Calculated properties

Calculations on PtSeTe (P3m1, #156) with r2SCAN meta-GGA yield a density of states within about 0.4 eV of the Fermi level of 0.340 states/eV per atom. With DFT (PBEsol), we obtain for a neutral Ag vacancy (VAg) in Rb2ThAg2Se4 (C2/m, #12) (27-atom supercell, referenced to the pure elements) a formation energy of 1.07 eV.